Compound; Space group; Method; Result
CaLaPt2; Amm2, #38; DFT (r2SCAN); "nearest neighbours (Pt–Pt) 2.86 Å; nearest neighbours (La–Pt) 2.98 Å; nearest neighbours (Ca–Pt) 3.04 Å"
BaPdAl2; Cmcm, #63; DFT (r2SCAN); "mean Bader basin volume (Ba) 29.4 Å³; mean Bader basin volume (Pd) 33.7 Å³; mean Bader basin volume (Al) 17.8 Å³"